DFT results

crystal, case, theory, remark, log10 of the prefactor of the reaction from the adsorbed state in s⁻¹ at 250 °C, log10(k/s⁻¹) from the adsorbed state at 250 °C
bare Ru(0001), "reaction Ta(NtBu)(NMe2)3 → Ta(NtBu)(NMe2)2* + NMe2* (Ta(NtBu)(NMe2)3 = (tert-butylimido)tris(dimethylamido)tantalum), 1.01 nm² cell, gas at 10 Pa", transition-state theory on r²SCAN+rVV10, this method missed its lab check on sticking probabilities; crowded by its periodic images, 13.1, 9.6
"methylated amorphous SiO2 (a model of SiOCH), with 2.8 Si-CH3 and 1.4 OH per nm²", "reaction RuCpEt(CO)2 → Ru(C5H5)Et(CO)* + CO (RuCpEt(CO)2 = dicarbonyl(cyclopentadienyl)(ethyl)ruthenium) at a full inhibitor layer of (dimethylamino)trimethylsilane (bound by SiMe3(NMe2) + H* → SiC3H9* + C2H7N; 0.7 per nm²), 1.45 nm² cell, gas at 10 Pa", transition-state theory on r²SCAN+rVV10, not checked against measurements; an unconfirmed saddle; one patch of a glass that a learned potential made; the slab may have a lower form; with estimated vibrations, 12.4, -10.1
amorphous Si3N4 with 4.3 NH2 and 4.3 NH per nm², "reaction [C2F3O2]* + HfCp(NMe2)3 → NMe2* + [C2F3O2]Hf(C5H5)(NMe2)2 (HfCp(NMe2)3 = (cyclopentadienyl)tris(dimethylamido)hafnium) at a full inhibitor layer of CF3COOH (bound by CF3COOH + NH2* → C2O2F3* + NH3; 3.4 per nm²), less one molecule per cell,, 1.16 nm² cell, gas at 10 Pa", transition-state theory on r²SCAN+rVV10, not checked against measurements; a higher saddle may lie on the way; an unconfirmed saddle; its edge-sharing tetrahedra may be unusually reactive; one patch of a glass that a learned potential made; the slab has a lower form; with estimated vibrations, 8.8, -23.1